Simulation summary

## the gas-phase dissociation VCp(OH)⁻ → V(OH)⁻ + Cp
ωB97M-V//ωB97X-D3(BJ) results
remark: not checked against measurements; the ion is at best metastable
ΔE of dissociation at 0 K: 3.52 eV

## separation of the isolated, weakly bound cluster anion ZrF4(AsH3)⁻ into ZrF3(AsH3) and F⁻
ωB97M-V//ωB97X-D3(BJ) results
remark: not checked against measurements
ΔE of dissociation at 0 K: 3.85 eV

## the gas-phase dissociation ZnEt(NMe2)⁺ → ZnEt + NMe2⁺ (rearranged)
ωB97M-V//ωB97X-D3(BJ) results
remark: not checked against measurements; a structure keeps a stray imaginary mode
ΔE of dissociation at 0 K: 1.38 eV

## gas-phase dissociation TeMePh⁻ (in loosely held pieces) → TePh + CH3⁻
ωB97M-V//ωB97X-D3(BJ) results
remark: not checked against measurements; the ion is at best metastable
ΔE of dissociation at 0 K: 2.06 eV

## gas-phase dissociation SeH(hmds)⁺ → Se(hmds) + H⁺, hmds: bis(trimethylsilyl)amido
ωB97M-V//ωB97X-D3(BJ) results
remark: not checked against measurements
ΔE of dissociation at 0 K: 8.89 eV

## gas-phase dissociation Hf(EtCp)(NMe2)⁺ (rearranged) → Hf(EtCp) + NMe2⁺ (rearranged)
ωB97M-V//ωB97X-D3(BJ) results
remark: not checked against measurements
ΔE of dissociation at 0 K: 4.43 eV

## the gas-phase dissociation Ni(OH)(dmap)⁻ → Ni(OH)⁻ + dmap, dmap: 1-dimethylamino-2-propoxo
ωB97M-V//ωB97X-D3(BJ) results
remark: not checked against measurements; a ground state's spin is unsure
ΔE of dissociation at 0 K: 4.05 eV

## gas-phase dissociation RhCp(vtms)⁺ → RhCp⁺ + SiMe3(vinyl), vtms: vinyltrimethylsilane
ωB97M-V//ωB97X-D3(BJ) results
remark: not checked against measurements
ΔE of dissociation at 0 K: 2.40 eV

## gas-phase dissociation Cu(Me-amd)2⁻ (rearranged) → Cu(Me-amd)⁻ (rearranged) + Me-amd, Me-amd: N,N'-dimethylacetamidinato
ωB97M-V//ωB97X-D3(BJ) results
remark: not checked against measurements; the double hybrid and the other functionals disagree
ΔE of dissociation at 0 K: 3.88 eV

## the gas-phase dissociation GaCl2(NiPr2)⁺ → GaCl2 + NiPr2⁺ (rearranged)
ωB97M-V//ωB97X-D3(BJ) results
remark: not checked against measurements; the ion is at best metastable
ΔE of dissociation at 0 K: -0.13 eV

## gas-phase dissociation BMe2(SiMe3)⁻ → BMe(SiMe3)⁻ + CH3
ωB97M-V//ωB97X-D3(BJ) results
remark: not checked against measurements; more diffuse functions might bind the anion more; the ion is at best metastable
ΔE of dissociation at 0 K: 3.81 eV

## gas-phase dissociation ZrCl3(dmae)⁻ → ZrCl3 + dmae⁻, dmae: 2-dimethylaminoethoxo
ωB97M-V//ωB97X-D3(BJ) results
remark: not checked against measurements
ΔE of dissociation at 0 K: 4.75 eV

## the gas-phase dissociation InCl(NMe2)2⁺ → InCl(NMe2) + NMe2⁺ (rearranged)
ωB97M-V//ωB97X-D3(BJ) results
remark: not checked against measurements
ΔE of dissociation at 0 K: 0.41 eV

## gas-phase dissociation SbCl2(NEtMe)⁻ → SbCl(NEtMe) + Cl⁻
ωB97M-V//ωB97X-D3(BJ) results
remark: not checked against measurements
ΔE of dissociation at 0 K: 1.39 eV

## gas-phase dissociation SeMe(NHtBu)⁺ → Se(NHtBu)⁺ + CH3
ωB97M-V//ωB97X-D3(BJ) results
remark: not checked against measurements; the ion is at best metastable
ΔE of dissociation at 0 K: 2.72 eV

## gas-phase dissociation Hf(SiCl3)(NMe2)3⁻ → Hf(SiCl3)(NMe2)2 + NMe2⁻
ωB97M-V//ωB97X-D3(BJ) results
remark: not checked against measurements
ΔE of dissociation at 0 K: 4.53 eV

## unimolecular decomposition of the free SeCl(NiPr2) cation to Cl + Se(NiPr2)⁺
ωB97M-V//ωB97X-D3(BJ) results
remark: not checked against measurements; the ion is at best metastable
ΔE of dissociation at 0 K: 2.03 eV

## the gas-phase dissociation W(CO)5(NMe3)⁺ → W(CO)4(NMe3) + CO⁺
ωB97M-V//ωB97X-D3(BJ) results
remark: not checked against measurements; far from the other functionals
ΔE of dissociation at 0 K: 8.82 eV